Calculated properties

## CaTaNi10 (Pmmm, no. 47)
r2SCAN results
plasma frequency ωp: 3.51 eV
root mean square (RMS) electron velocity on the Fermi surface: 2.81 ×10⁵ m/s
electrical resistivity times electron MFP: 12.8 ×10⁻¹⁶ Ω m²
lowest plasma frequency ωp: 2.82 eV
largest intraband plasma frequency: 4.08 eV
ρλ product along the best axis: 9.56 ×10⁻¹⁶ Ω m²

## Ca2Ni12Cu5 (R-3m, no. 166)
r2SCAN results
plasma frequency ωp: 3.17 eV
root mean square (RMS) electron velocity on the Fermi surface: 2.02 ×10⁵ m/s
electrical resistivity times electron MFP: 15.5 ×10⁻¹⁶ Ω m²
lowest plasma frequency ωp: 2.90 eV
largest intraband plasma frequency: 3.30 eV
ρλ product along the best axis: 15.0 ×10⁻¹⁶ Ω m²

## Rh3Zn3Sb (R-3m, no. 166)
r2SCAN results
plasma frequency ωp: 3.59 eV
root mean square (RMS) electron velocity on the Fermi surface: 3.96 ×10⁵ m/s
electrical resistivity times electron MFP: 17.8 ×10⁻¹⁶ Ω m²
lowest plasma frequency ωp: 3.45 eV
largest intraband plasma frequency: 3.85 eV
ρλ product along the best axis: 17.2 ×10⁻¹⁶ Ω m²

## CaRu2Ga2B (P4/mmm, no. 123)
r2SCAN results
plasma frequency ωp: 4.14 eV
root mean square (RMS) electron velocity on the Fermi surface: 5.57 ×10⁵ m/s
electrical resistivity times electron MFP: 16.4 ×10⁻¹⁶ Ω m²
lowest plasma frequency ωp: 3.92 eV
largest intraband plasma frequency: 4.25 eV
ρλ product along the best axis: 15.6 ×10⁻¹⁶ Ω m²

## Sc4C2O (R-3m, no. 166)
r2SCAN results
plasma frequency ωp: 2.71 eV
root mean square (RMS) electron velocity on the Fermi surface: 3.59 ×10⁵ m/s
electrical resistivity times electron MFP: 24.5 ×10⁻¹⁶ Ω m²
lowest plasma frequency ωp: 0.85 eV
largest intraband plasma frequency: 3.27 eV
ρλ product along the best axis: 16.9 ×10⁻¹⁶ Ω m²

## YCuSbO (P4/nmm, no. 129)
r2SCAN results
plasma frequency ωp: 4.26 eV
root mean square (RMS) electron velocity on the Fermi surface: 8.19 ×10⁵ m/s
electrical resistivity times electron MFP: 23.3 ×10⁻¹⁶ Ω m²
lowest plasma frequency ωp: 0.46 eV
largest intraband plasma frequency: 5.20 eV
ρλ product along the best axis: 15.6 ×10⁻¹⁶ Ω m²

## Cu2MgAlTe4 (I-42m, no. 121)
r²SCAN+rVV10 results
plasma frequency ωp: 2.67 eV
root mean square (RMS) electron velocity on the Fermi surface: 3.44 ×10⁵ m/s
electrical resistivity times electron MFP: 26.9 ×10⁻¹⁶ Ω m²
lowest plasma frequency ωp: 2.39 eV
largest intraband plasma frequency: 2.80 eV
ρλ product along the best axis: 25.0 ×10⁻¹⁶ Ω m²

## Zr5Sn3N (P63/mcm, no. 193)
r2SCAN results
plasma frequency ωp: 2.46 eV
root mean square (RMS) electron velocity on the Fermi surface: 3.03 ×10⁵ m/s
electrical resistivity times electron MFP: 26.6 ×10⁻¹⁶ Ω m²
lowest plasma frequency ωp: 2.11 eV
largest intraband plasma frequency: 3.04 eV
ρλ product along the best axis: 18.8 ×10⁻¹⁶ Ω m²

## Rh3IrAl4 (Pmmm)
r2SCAN results
plasma frequency ωp: 4.59 eV
root mean square (RMS) electron velocity on the Fermi surface: 6.68 ×10⁵ m/s
electrical resistivity times electron MFP: 19.0 ×10⁻¹⁶ Ω m²
lowest plasma frequency ωp: 4.44 eV
largest intraband plasma frequency: 4.76 eV
ρλ product along the best axis: 17.6 ×10⁻¹⁶ Ω m²

## Ti3CrAl2 (Cmmm, no. 65)
r2SCAN results
plasma frequency ωp: 1.53 eV
root mean square (RMS) electron velocity on the Fermi surface: 2.28 ×10⁵ m/s
electrical resistivity times electron MFP: 50.9 ×10⁻¹⁶ Ω m²
lowest plasma frequency ωp: 1.46 eV
largest intraband plasma frequency: 1.59 eV
ρλ product along the best axis: 47.4 ×10⁻¹⁶ Ω m²

## Sc3Ni2Al4 (P-6, no. 174)
r2SCAN results
plasma frequency ωp: 3.16 eV
root mean square (RMS) electron velocity on the Fermi surface: 4.55 ×10⁵ m/s
electrical resistivity times electron MFP: 23.7 ×10⁻¹⁶ Ω m²
lowest plasma frequency ωp: 1.40 eV
largest intraband plasma frequency: 5.09 eV
ρλ product along the best axis: 9.57 ×10⁻¹⁶ Ω m²

## Sr6Pd2O (P21/c, no. 14)
r2SCAN results
plasma frequency ωp: 1.71 eV
root mean square (RMS) electron velocity on the Fermi surface: 3.32 ×10⁵ m/s
electrical resistivity times electron MFP: 60.4 ×10⁻¹⁶ Ω m²
lowest plasma frequency ωp: 1.58 eV
largest intraband plasma frequency: 1.89 eV
ρλ product along the best axis: 50.8 ×10⁻¹⁶ Ω m²

## La3C2Br3 (C2221)
r²SCAN+rVV10 results
plasma frequency ωp: 0.41 eV
root mean square (RMS) electron velocity on the Fermi surface: 1.28 ×10⁵ m/s
electrical resistivity times electron MFP: 446 ×10⁻¹⁶ Ω m²
lowest plasma frequency ωp: 0.33 eV
largest intraband plasma frequency: 0.48 eV
ρλ product along the best axis: 328 ×10⁻¹⁶ Ω m²

## ScCoPdIn (F-43m)
r2SCAN results
plasma frequency ωp: 3.97 eV
root mean square (RMS) electron velocity on the Fermi surface: 5.47 ×10⁵ m/s
electrical resistivity times electron MFP: 17.6 ×10⁻¹⁶ Ω m²

## RhBi2 (P21/c)
r2SCAN results
plasma frequency ωp: 2.07 eV
root mean square (RMS) electron velocity on the Fermi surface: 4.88 ×10⁵ m/s
electrical resistivity times electron MFP: 60.1 ×10⁻¹⁶ Ω m²
lowest plasma frequency ωp: 1.35 eV
largest intraband plasma frequency: 2.36 eV
ρλ product along the best axis: 47.2 ×10⁻¹⁶ Ω m²

## CmFe2AsN (Cmcm, no. 63)
r2SCAN results
plasma frequency ωp: 1.94 eV
root mean square (RMS) electron velocity on the Fermi surface: 2.27 ×10⁵ m/s
electrical resistivity times electron MFP: 33.3 ×10⁻¹⁶ Ω m²
lowest plasma frequency ωp: 1.33 eV
largest intraband plasma frequency: 2.32 eV
ρλ product along the best axis: 25.7 ×10⁻¹⁶ Ω m²

## Sr2Pt4ZnSi3 (P-4m2, no. 115)
r2SCAN results
plasma frequency ωp: 4.37 eV
root mean square (RMS) electron velocity on the Fermi surface: 5.21 ×10⁵ m/s
electrical resistivity times electron MFP: 14.6 ×10⁻¹⁶ Ω m²
lowest plasma frequency ωp: 3.09 eV
largest intraband plasma frequency: 4.89 eV
ρλ product along the best axis: 11.8 ×10⁻¹⁶ Ω m²

## Ho2Ti3Si4 (P41212, no. 92)
r2SCAN results
plasma frequency ωp: 1.71 eV
root mean square (RMS) electron velocity on the Fermi surface: 1.83 ×10⁵ m/s
electrical resistivity times electron MFP: 32.8 ×10⁻¹⁶ Ω m²
lowest plasma frequency ωp: 1.28 eV
largest intraband plasma frequency: 1.89 eV
ρλ product along the best axis: 27.5 ×10⁻¹⁶ Ω m²

## Ca2Pd2Ga3 (C2/m)
r2SCAN results
plasma frequency ωp: 4.14 eV
root mean square (RMS) electron velocity on the Fermi surface: 5.99 ×10⁵ m/s
electrical resistivity times electron MFP: 19.3 ×10⁻¹⁶ Ω m²
lowest plasma frequency ωp: 3.31 eV
largest intraband plasma frequency: 4.92 eV
ρλ product along the best axis: 15.5 ×10⁻¹⁶ Ω m²

## FeCoZnGe (I-4m2, no. 119)
r2SCAN results
plasma frequency ωp: 2.72 eV
root mean square (RMS) electron velocity on the Fermi surface: 3.00 ×10⁵ m/s
electrical resistivity times electron MFP: 22.7 ×10⁻¹⁶ Ω m²
lowest plasma frequency ωp: 2.70 eV
largest intraband plasma frequency: 2.73 eV
ρλ product along the best axis: 20.7 ×10⁻¹⁶ Ω m²

## TaV2Mo8 (C2/m, no. 12)
r2SCAN results
plasma frequency ωp: 6.43 eV
root mean square (RMS) electron velocity on the Fermi surface: 7.07 ×10⁵ m/s
electrical resistivity times electron MFP: 8.90 ×10⁻¹⁶ Ω m²
lowest plasma frequency ωp: 6.03 eV
largest intraband plasma frequency: 6.65 eV
ρλ product along the best axis: 8.43 ×10⁻¹⁶ Ω m²

## Mo3Fe (Cmmm, no. 65)
r2SCAN results
plasma frequency ωp: 6.16 eV
root mean square (RMS) electron velocity on the Fermi surface: 6.25 ×10⁵ m/s
electrical resistivity times electron MFP: 8.76 ×10⁻¹⁶ Ω m²
lowest plasma frequency ωp: 3.35 eV
largest intraband plasma frequency: 7.30 eV
ρλ product along the best axis: 6.60 ×10⁻¹⁶ Ω m²

## MgIn4Sn (C2/c)
r2SCAN results
plasma frequency ωp: 6.53 eV
root mean square (RMS) electron velocity on the Fermi surface: 9.95 ×10⁵ m/s
electrical resistivity times electron MFP: 12.2 ×10⁻¹⁶ Ω m²
lowest plasma frequency ωp: 6.30 eV
largest intraband plasma frequency: 6.92 eV
ρλ product along the best axis: 11.1 ×10⁻¹⁶ Ω m²

## Ca3CuGa3Si2 (P-62m, no. 189)
r2SCAN results
plasma frequency ωp: 3.23 eV
root mean square (RMS) electron velocity on the Fermi surface: 6.60 ×10⁵ m/s
electrical resistivity times electron MFP: 32.0 ×10⁻¹⁶ Ω m²
lowest plasma frequency ωp: 3.13 eV
largest intraband plasma frequency: 3.43 eV
ρλ product along the best axis: 26.1 ×10⁻¹⁶ Ω m²